{"compound": "orthorhombic gallium sesquiselenide", "system": "at T = 600 K", "method": "r2SCAN+rVV10", "lattice thermal conductivity along the a axis [W m⁻¹ K⁻¹]": 4.9, "phonon thermal conductivity along b [W m⁻¹ K⁻¹]": 2.5, "lattice thermal conductivity along [001] [W m⁻¹ K⁻¹]": 2.2}